Task: estimate the r2SCAN+rVV10 result for BaPd3Cu2 in P6/mmm.
Answer: crystallographic density Dx 9.05 g/cc, energy relative to the most stable decomposition products 12 meV/atom, crystal binding energy relative to isolated atoms 4.34 eV per atom and electronic DOS g(EF) 0.31 per eV per atom

Task: estimate the r2SCAN+rVV10 result for La6WO12 in R-3, #148.
Answer: atomic volume 16 A^3/atom

Q: What does the study of doping limits (r2SCAN, against HSE06's band edges) give for BaCaTi2O6 in Amm2, #38?
A: The n-type dopability limit below the conduction-band minimum (CBM) is -0.72 eV, the lowest Fermi level attainable by p-type doping, referenced to the VBM is 0.83 eV and the lower of the n-type and p-type doping limits is -0.72 eV.

Task: estimate the r2SCAN result for a (114) slab of Li3DyPd8Sn4 in P4/mmm, #123.
Answer: surface formation energy 0.9 J m⁻²

Q: What does HSE06 give for Tl2Cu2SnTe4 in Ibam, #72?
A: The magnetic moment per atom is 0.0 Bohr magnetons per atom.

Q: What does r2SCAN+U give for TiV15O24 in P1, #1?
A: The modulus of elasticity in shear is 92 GPa and the tensile modulus is 243 GPa.

Q: What does r2SCAN+U give for K2Co3V2O8(OH)2 in C2/m?
A: The bulk modulus is 70 GPa.

Q: What does r2SCAN give for ZrSiPo in P4/nmm, #129?
A: The magnetic moment per atom is 0.0 Bohr magnetons per atom.

Task: estimate the r2SCAN+rVV10 result for ZrGeTe in P4/nmm, #129.
Answer: magnetic moment per atom 0.0 Bohr magnetons per atom

Q: What does r2SCAN give for Eu4Sb2O in I4/mmm, #139?
A: The heat of formation is -1.8 eV per atom.

Q: What does r2SCAN+rVV10 give for the (10-12) surface of Sc3SnN2 in P63/mmc?
A: The work function Φ is 3.2 eV.

Task: estimate the r2SCAN result for a (311) slab of La2Rh6P in Fm-3m, #225.
Answer: surface formation energy 1.7 J m⁻²